r²SCAN on HSE06 geometries gives an oxygen self-interstitial in ZnGaInO4 [P2/m, #10] (Ga and Zn ordered in rows, charge -1, spin 1/2, about Cs symmetry, nucleus: Zn with 5 O at 1.96 to 2.15 Å, 1.96 Å from the atom with the most spin, mean of 2 alike) (remark: this charge is never the stable one; the state is in doubt) an eQV_zz/h (⁶⁷Zn) of -17.2 MHz and a N↑ − N↓ in the atom's Voronoi cell of -0.003 electrons.